Fe1 O4 S1 [Pmn21], (100) face, 11.9 Å film
functional: r²SCAN
remark: not the ground state
CBM depth below vacuum: 4.22 eV

Al2 C1 Ga1 [P63/mmc], substitutional Si impurity at the Ga site (Si_Ga), 25% Si
functional: optB88-vdW
DOS within ~0.4 eV of E_F: 0.204 states/eV per atom

Cr [Pm-3n]
functional: r²SCAN-L
DOS within ~0.4 eV of E_F: 0.807 states/eV per atom

Cu2ZnSiSTe3 [Cm], Ga substituting for Zn, 1 in 4
functional: N12
substitution energy: 0.74 eV

As1 In6 P2 Sb3 [Pm], neutral Sb vacancy defect (Vac_Sb) (site 3 of 3), 24-atom cell, from the pure elements
functional: N12
remark: doubtful: it includes the strain energy of another functional's geometry
ΔE_f: 1.92 eV

ordered Ta0.5Nb0.5W3 [Cmmm], neutral C in an interstitial position (C_i), 32-atom cell
functional: HSE06
DOS within ~0.4 eV of E_F: 0.321 states/eV per atom

Al1 Mn3 Nb2 [P63/mmc]
functional: r²SCAN
bulk modulus B: 111 GPa

Pd1 Sn1 [P63/mmc], (11-20) face, 4.1 Å film
functional: PBEsol
remark: doubtful
DOS within ~0.2 eV of E_F: 0.649 states/eV per atom

gamma-CuMoO4, substitutional Li impurity at the Cu site (Li_Cu) (site 1 of 3), 1 in 6
functional: r²SCAN
total spin magnetic moment of the cell: 4 μ_B
largest local magnetic moment (spin contribution): 0.696 μ_B

Ga2 Ir2 La1 Sr1 [P-3m1]
functional: r²SCAN
DOS within ~0.2 eV of E_F: 0.637 states/eV per atom

Cu2 In1 Pd3 [Cmmm], (010) face, 6.2 Å film
functional: r²SCAN
DOS within ~0.2 eV of E_F: 0.309 states/eV per atom

Fe5 Ga3 [Cmmm]
functional: PBEsol
unit-cell edge length a: 7.113 Å
b lattice parameter: 7.374 Å
unit cell dimension c: 3.613 Å

AlB2-type MnB2, substitutional Li impurity at the Mn site (Li_Mn), 1 in 8
functional: r²SCAN
remark: not the ground state
DOS within ~0.4 eV of E_F: 0.298 states/eV per atom
spin polarisation of the electronic states near the Fermi level: 0.05 %
total spin magnetic moment of the cell: 14.82 μ_B
largest local magnetic moment (spin contribution): 2.948 μ_B

ordered Mg0.5Cd0.5S0.25Te0.75 [P1], substitutional As impurity at the Te site (As_Te) (next to 3 Cd and 1 Mg), 1 in 12
functional: HSE06
remark: doubtful: it includes the strain energy of another functional's geometry
substitution energy: 2.07 eV

Al1 Ba2 Mg3 [R-3m], neutral antisite Mg on the Ba sublattice (Mg_Ba), 24-atom cell, from the pure elements
functional: HSE06
remark: doubtful: it includes the strain energy of another functional's geometry
ΔE_f: 0.78 eV

Ni3 Pd1 [C2/m], (010) face, 5.2 Å film
functional: r²SCAN
surface formation energy: 2.14 J m-2

Ag3 La4 Sn1 [I4/mmm]
functional: r²SCAN
unit-cell edge length a: 5.445 Å
unit cell dimension c: 15.51 Å

H3Sn2PCO3Cl2 [P-1], As substituting for C, 1 in 4
functional: r²SCAN+rVV10
total spin magnetic moment of the cell: 1 μ_B
largest local magnetic moment (spin contribution): 0.163 μ_B

TiIrCoAl [P4mm], (110) surface, 10.6 Å film
functional: LDA
DOS within ~0.2 eV of E_F: 0.431 states/eV per atom

Mg5Al9 [R-3m], neutral Al-on-Mg antisite (16-fold site), 56-atom cell
functional: HSE06
DOS within ~0.4 eV of E_F: 0.358 states/eV per atom

Sr2CdBi2 [Cmc21]
functional: vdW-DF-cx
remark: doubtful: it includes the strain energy of another functional's geometry
E_f: -0.80 eV atom⁻¹

Nb10 Ti1 [C2/m]
functional: HSE06
DOS within ~0.4 eV of E_F: 1.214 states/eV per atom

ordered GaP0.2As0.4Sb0.4 [P1], neutral Li in an interstitial position (Li_i), 30-atom cell
functional: PBEsol
calculated electronic gap between occupied and empty levels: 0.000 eV

ordered Cd0.6Zn0.4S [C2], (100) face, 4.5 Å film
functional: r²SCAN
surface formation energy: 0.73 J m-2

MgInBr3 [Pnma], (010) surface, 3.9 Å film
functional: HSE06
calculated minimum direct energy gap: 4.332 eV

Ba1 O3 Ti1 [P21/m], substitutional Sc impurity at the Ba site (Sc_Ba), 1 in 6
functional: BEEF-vdW
calculated width of the largest electronic gap close to E_F: 3.484 eV
calculated electronic gap between occupied and empty levels: 0.316 eV
lab value: undoped Ba1 O3 Ti1 (perovskite, P4mm): band gap = 3.3 eV (approximate)

V15Rh [Pm-3m], W substituting for V (site 4 of 4), 1 in 30
functional: r²SCAN
substitution energy: -0.04 eV

Mg1 Pd4 Sb3 Sr2 [P-4m2], substitutional Bi impurity at the Sb site (Bi_Sb) (5-fold site), 16.7% Bi
functional: HSE06
DOS within ~0.4 eV of E_F: 0.325 states/eV per atom

FeCo4Pt, (10-10) film, about 10 Å thick, with Ni for the outermost Co
functional: PBEsol
magnetic moment per atom: 1.42 Bohr magnetons per atom

In2 Ta1 Ti3 [P4/mmm], (110) face, 7.0 Å film
functional: PET-OMat-S (machine-learned potential)
surface formation energy: 1.53 J m-2

Be2SeTe [I-42d], P substituting for Te, 1 in 16
functional: HSE06
remark: doubtful: it includes the strain energy of another functional's geometry
substitution energy: 1.71 eV

Ge4 Ni1 Pt3 Ti4 [R3m], substitutional Pd impurity at the Ni site (Pd_Ni), 1 in 4
functional: HSE06
calculated width of the largest electronic gap close to E_F: 1.174 eV
calculated electronic gap between occupied and empty levels: 1.174 eV